compound  case  theory  remark  binding energy of the N 1s photoemission line (zero at the Fermi level, calibrated using one measured line) [eV]
Ir(111), with a quarter layer of O in fcc hollows (2×2)  N atom (in C4H12N2Si; bonded to 2 C and Si) of reacted SiH2(NMe2)2 (split into C4H12N2Si (on Ir and O), H (on O) and H (on Ir)), coverage 0.98 per nm²  RPBE ΔSCF on r²SCAN+rVV10 geometries  its lab check passed, but had no case like this; other products may be lower  398.30